{"formula": "Fe2WO6", "sg": "Pbcn, #60", "xc": "r2SCAN+U", "net magnetic moment [μB/atom]": 0.00}
{"formula": "Zr2Sn", "sg": "I4/mcm, #140", "xc": "r2SCAN+rVV10", "net magnetic moment [μB/atom]": 0.00}